## TaVSi2 [P2/m]
TM results
average volume per atom: 14.1 Å³ per atom

## Cd₄SSeTe₂ [Amm2]
LDA results
average volume per atom: 29.2 Å³ per atom

## In3As2 [P-3m1]
HSE06 results
average volume per atom: 26.5 Å³ per atom

## Ca₄GeSe₅ [I4]
HSE06 results
average volume per atom: 25.8 Å³ per atom

## BaAg₂Si₂ [I4/mmm]
r²SCAN results
average volume per atom: 21.8 Å³ per atom

## NbTi₂C₂ [R3̄m]
r²SCAN+SOC results
average volume per atom: 12.4 Å³ per atom

## MgRhCu₂ [P4/mmm]
PBEsol results
average volume per atom: 13.1 Å³ per atom

## Sn₃SeS₅ [P3m1]
rVV10 results
average volume per atom: 24.1 Å³ per atom